Simulation summary

Q: What does GGA-PBEsol give for CdHgSTe [P3m1] (+0.8% biaxial strain in the (0001) plane)?
A: The strain normal to the (0001) plane is -0.650 %.

Q: What does GGA-PBEsol give for Al₂PAs [R3m, No. 160] (+3% biaxial strain in the (0001) plane)?
A: The strain normal to the (0001) plane is -1.558 %.

Task: estimate the GGA-PBEsol result for ZnRuP₂ [R3m, No. 160] (+0.8% biaxial strain in the (0001) plane).
Answer: strain normal to the (0001) plane -0.828 %

Task: estimate the GGA-PBEsol result for CaCo₂Zn₉ [P6/mmm, No. 191] (-3.6% biaxial strain in the (0001) plane).
Answer: strain normal to the (0001) plane 7.976 %

Q: What does PBE+D3(BJ) give for Ga₂SeS [P3m1, No. 156] (-4.5% biaxial strain in the (0001) plane)?
A: The strain normal to the (0001) plane is 2.291 %.

Q: What does GGA-PBEsol give for Co3NiGe4 [R3] (+0.8% biaxial strain in the (0001) plane)?
A: The strain normal to the (0001) plane is -0.604 %.

Q: What does GGA-PBE give for MgZnSiGeO₆ [R3, No. 146] (+1.5% biaxial strain in the (0001) plane)?
A: The strain normal to the (0001) plane is -0.779 %.

Q: What does PBE+D3(BJ) give for In2SeS [P-6m2] (-1.6% biaxial strain in the (0001) plane)?
A: The strain normal to the (0001) plane is 1.050 %.

Task: estimate the GGA-PBE result for wurtzite CdSe [P63mc] (-2.4% biaxial strain in the (0001) plane).
Answer: strain normal to the (0001) plane 2.043 %

Task: estimate the r²SCAN result for Nb2CAs MAX phase [P63/mmc] (+1.5% biaxial strain in the (0001) plane).
Answer: strain normal to the (0001) plane -1.167 %

Q: What does GGA-PBE give for Zn₂SnSiO₆ [R3, No. 146] (+3% biaxial strain in the (0001) plane)?
A: The strain normal to the (0001) plane is -0.989 %.

Task: estimate the PBE+D3(BJ) result for HfZrSe₄ [P-3m1, No. 164] (+0.75% biaxial strain in the (0001) plane).
Answer: strain normal to the (0001) plane -0.300 %

Q: What does GGA-PBEsol give for Ti₂NBr [P-6m2, No. 187] (+1% biaxial strain in the (0001) plane)?
A: The strain normal to the (0001) plane is -0.377 %.

Task: estimate the r²SCAN result for InGa₅As₅Sb [P3m1, No. 156] (-2.4% biaxial strain in the (0001) plane).
Answer: strain normal to the (0001) plane 0.964 %

Q: What does GGA-PBEsol give for HfRe₂ [P6₃/mmc, No. 194] (+0.75% biaxial strain in the (0001) plane)?
A: The strain normal to the (0001) plane is -0.719 %.

Task: estimate the PBE+D3(BJ) result for indium monotelluride [P6₃/mmc, No. 194] (-3.6% biaxial strain in the (0001) plane).
Answer: strain normal to the (0001) plane 2.044 %

Task: estimate the PBE+D3(BJ) result for Pt₅SSe₅Te₄ [P3m1, No. 156] (-1% biaxial strain in the (0001) plane).
Answer: strain normal to the (0001) plane 1.453 %

Task: estimate the GGA-PBEsol result for Zr₅Al₂C₃ [R-3m, No. 166] (-1% biaxial strain in the (0001) plane).
Answer: strain normal to the (0001) plane 0.568 %

Task: estimate the r²SCAN result for ScCu₃Se₃ [R-3, No. 148] (+3% biaxial strain in the (0001) plane).
Answer: strain normal to the (0001) plane -1.858 %

Q: What does r²SCAN give for CdZnO₂ [P3m1, No. 156] (-0.5% biaxial strain in the (0001) plane)?
A: The strain normal to the (0001) plane is 0.493 %.

Task: estimate the PBE+D3(BJ) result for In₂Ga₂SSe₃ [P3m1, No. 156] (-1% biaxial strain in the (0001) plane).
Answer: strain normal to the (0001) plane 0.575 %

Task: estimate the GGA-PBE result for KLiNb2O6 [R3] (-3% biaxial strain in the (0001) plane).
Answer: strain normal to the (0001) plane 2.277 %

Q: What does GGA-PBEsol give for CrTiCN [R3m, No. 160] (-1% biaxial strain in the (0001) plane) (remark: not the ground state)?
A: The strain normal to the (0001) plane is 0.607 %.

Task: estimate the PBE+D3(BJ) result for trigonal selenium [P3₂21, No. 154] (-0.8% biaxial strain in the (0001) plane).
Answer: strain normal to the (0001) plane 0.441 %

Task: estimate the r²SCAN result for NaNbN₂ [R-3m, No. 166] (+3% biaxial strain in the (0001) plane).
Answer: strain normal to the (0001) plane -1.145 %

Task: estimate the GGA-PBEsol result for In₄Ga₃As₇ [R3m, No. 160] (-3% biaxial strain in the (0001) plane).
Answer: strain normal to the (0001) plane 1.731 %

Q: What does GGA-PBEsol give for wurtzite zinc oxide [P6₃mc, No. 186] (-1.6% biaxial strain in the (0001) plane)?
A: The strain normal to the (0001) plane is 1.592 %.

Q: What does GGA-PBEsol give for Al₈C₄S₃O [R3m, No. 160] (+0.5% biaxial strain in the (0001) plane)?
A: The strain normal to the (0001) plane is -0.236 %.

Task: estimate the GGA-PBEsol result for SiGe [P3m1, No. 156] (+0.75% biaxial strain in the (0001) plane).
Answer: strain normal to the (0001) plane -0.309 %

Task: estimate the GGA-PBE result for CdZnTe₂ [R3m, No. 160] (-1.2% biaxial strain in the (0001) plane).
Answer: strain normal to the (0001) plane 0.818 %

Q: What does GGA-PBEsol give for rhombohedral Sb [R-3m] (+2% biaxial strain in the (0001) plane)?
A: The strain normal to the (0001) plane is -2.013 %.

Q: What does GGA-PBEsol give for bismuth nickelate [R3c, No. 161] (-0.8% biaxial strain in the (0001) plane)?
A: The strain normal to the (0001) plane is 0.891 %.